We ran r²SCAN on the Ta3Mo3C4 (110) surface (P4mm, No. 99) (6.6 Å thin film) and found that its work function is 3.97 eV.
We ran r²SCAN+rVV10 on the (11-20) surface of TaRuGe (P-6m2) (8.5 Å film) (remark: doubtful: it includes the strain energy of another functional's geometry) and found that its surface energy is 2.70 J/m2.
When NbRhPtPd (I-4m2) is calculated with optB86b-vdW, the formation energy is -0.53 eV/atom.
We ran PET-MAD-S 1.6 (machine-learned potential) on the (100) surface of HfPtPdCu (I-4m2) (9.9 Å film) and found that its surface energy is 2.17 J/m2.
When the (100) surface of Ni2Si (P4/nmm) (5.1 Å film) is calculated with HSE03, the density of states within about 0.2 eV of the Fermi level is 0.235 states/eV per atom.
When Na3WO3F3 (R3, No. 146) is calculated with r²SCAN (remark: doubtful), the hole mass (harmonic mean over directions) is 8.888 m_e.
When Pt5Pd3 (P4/mmm, No. 123) is calculated with SG4, the density of states within about 0.4 eV of the Fermi level is 1.585 states/eV per atom.
When Bi at the Al position (site 4 of 4) in kyanite (Al2SiO5) (on 1 of 8 sublattice sites) is calculated with SevenNet-l3i5+D3(BJ) (machine-learned potential) (remark: doubtful: the cell isn't fully relaxed), the substitution energy is 6.91 eV.
We ran MACE-MPA-0 (machine-learned potential) on Pd2Ni (I4/mmm, No. 139) and found that its bulk modulus is 168 GPa.
When Bi_{Sn} in A15 Ta3Sn (12.5% Bi doping) is calculated with r²SCAN, the density of states within about 0.4 eV of the Fermi level is 0.889 states/eV per atom.
We ran GGA-PBEsol on the ScPt2Zn2Ga2 (0001) surface (R-3m, No. 166) (13.8 Å thin film) and found that its density of states within about 0.2 eV of the Fermi level is 0.489 states/eV per atom.
When Hf2Ir2CoNiGa2 (P-4m2, No. 115) is calculated with GGA-PBEsol, the net magnetic moment is 0.14 μB/atom.